When Mn₈Zn₈Mg₉O₂₅ (space group I4/mmm, no. 139) is calculated with r2SCAN, the bulk modulus K is 172 GPa. We ran r2SCAN on the (411) facet of Li₆O₂Te (space group Fd3̄m, no. 227) and found that its γ_surf is 0.78 J/m^2.